Calculations on scheelite WSrO4 (under uniaxial strain of +1.6% in the [110] direction) with DFT (PBEsol) yield an energy relative to the unstrained structure of 1.043 meV per atom and a longitudinal stress in uniaxial tension (+) or compression (−) of 1.430 GPa.